Compound & Symmetry & Case & Theory & Remark & Result \\
\hline
tetragonal ordered Hf0.5Ti0.5NiGe2 & P4mm & - & PET-OMat-S (machine-learned potential) & - & mean atomic volume 15 Å³/atom \\
Mg2Zn3Se4Te & Imm2 & at 2 GPa & r²SCAN & - & εs 8 \\
tetragonal Al2 Pt1 Sr1 Zn1 & I4mm & - & SevenNet-l3i5 (machine-learned potential) & - & enthalpy of formation -0.7 eV atom⁻¹ \\
delafossite ScCuO2 & R-3m & -0.8% uniaxial strain along [1-100] & r²SCAN+D3(BJ)-ATM & without LO-TO splitting & maximum zone-center phonon frequency (no LO-TO splitting) 708 cm^-1 \\
orthorhombic Al2 Ir2 Ni1 Zn1 Zr3 & Amm2 & - & PBEsol & - & density of states within about 0.2 eV of the Fermi energy 0.605 states/eV per atom \\
SnMoS4 & Cm & - & rVV10 & without LO-TO splitting & maximum zone-center phonon frequency (no LO-TO splitting) 358 cm^-1 \\
CuHg2GaTe2S2 & P1 & - & HSE06 & - & directional harmonic mean hole mass ⟨1/mh*⟩⁻¹ 0.178 mₑ; ΔE_mix vs. I-4 CuHg2GaTe4 and I-4 CuHg2GaS4 25.23 meV per atom \\
WMoPt2 & Cmmm & - & PET-OMAD-S (machine-learned potential) & - & frequency of the lowest Γ-point optical mode (negative values denote imaginary frequencies) 60.01 cm^-1 \\